Simulation summary

Calculations on tetragonal Ga$_3$NiLa in I4mm with r2SCAN yield a phonon-limited resistivity at 300 K of 23 μΩ cm.
With r2SCAN, we obtain for tetragonal AlTiSb in P4/nmm (cell parameters taken from TiGaSb) a phonon-limited resistivity at 300 K of 51 μΩ cm.
Calculations on tetragonal CuPt in P4/nmm with PBEsol yield a phonon-limited resistivity at 300 K of 6 μΩ cm.
With PBEsol, we obtain for orthorhombic V$_3$HfCN$_2$ in Imm2 a phonon-limited resistivity at 300 K of 72 μΩ cm.
Calculations on orthorhombic AlAg$_2$ in Cmcm with r2SCAN yield a phonon-limited resistivity at 300 K of 7 μΩ cm. When AlAg2 (P63/mmc) is measured, the resistivity is 29.7 μΩ cm (298 K).
With r2SCAN, we obtain for tetragonal ZnVZr$_2$ in P4/mmm (cell parameters taken from Ti$_2$VZn) a phonon-limited resistivity at 300 K of 56 μΩ cm.
With r2SCAN, we obtain for orthorhombic Mo$_3$W$_2$Nb in Amm2 a phonon-limited resistivity at 300 K of 5 μΩ cm.
Calculations on monoclinic MoNbGe$_4$ in C2/m with PBEsol yield a phonon-limited resistivity at 300 K of 18 μΩ cm.
Calculations on orthorhombic MoNbGe$_2$ in Imm2 with PBEsol yield a phonon-limited resistivity at 300 K of 45 μΩ cm.
With r2SCAN, we obtain for HfZrCTe in P-6m2 a phonon-limited resistivity at 300 K of 17 μΩ cm.
With r2SCAN, we obtain for HfTi3C2N2 in I4/mmm a phonon-limited resistivity at 300 K of 20 μΩ cm.
Calculations on ScAl2Si2 in P-3m1 with PBEsol yield a phonon-limited resistivity at 300 K of 15 μΩ cm.